First-principles data

At the GFN1-xTB (tight binding) level, Cu2ZnBr4 (space group P-42m) shows a conduction-band effective mass of 0.53 m₀.
According to EV93, Ag2Zn2TeO6 (space group C2/m) has a conduction-band effective mass of 0.46 m₀.
At the HSE06 level, LiAuBr2 (space group R-3m) shows a conduction-band effective mass of 0.41 m₀.
At the AM05 level, Rb2MgFeH6 (space group P-3m1) shows a conduction-band effective mass of 1.53 m₀.
According to HISS, FrRb2TaTe4 (space group I-42m) has a conduction-band effective mass of 0.78 m₀.
At the rVV10 level, SrBi2O4 (space group R-3m) shows a conduction-band effective mass of 2.65 m₀.
According to r²SCAN+D3(BJ), a two-dimensional structure of PtOF2 (space group Pca2_1) (layer number N = 1) has a conduction-band effective mass of 1.93 m₀.
According to LAK, ordered KI0.25Cl0.75 (space group Pm-3m) has a conduction-band effective mass of 0.42 m₀.
At the r²SCAN+D3(BJ) level, TiSnS3Se (space group Pm) shows a conduction-band effective mass of 0.97 m₀.
According to WC, ordered RbCl0.8I0.2 (space group I4/mmm) has a conduction-band effective mass of 0.41 m₀.
According to HSE12+SOC, Ge5S2Se2Te (space group R3m) has a conduction-band effective mass of 0.23 m₀.
At the HISS level, a two-dimensional structure of CaPS3 (space group R-3) (2-layer slab) shows a conduction-band effective mass of 0.57 m₀.
According to r²SCAN, SrCaSe2S2 (space group Pnc2) has a conduction-band effective mass of 0.48 m₀.
At the HISS level, a two-dimensional structure of InSbSe (space group Pm) (layer number N = 1) shows a conduction-band effective mass of 0.22 m₀.
At the r²SCAN-L level, strontium orthovanadate (Sr3V2O8) (space group C2) (remark: doubtful) shows a conduction-band effective mass of 2.31 m₀.
At the r²SCAN level, RbBa2TaO5 (space group Immm) (remark: doubtful) shows a conduction-band effective mass of 1.31 m₀.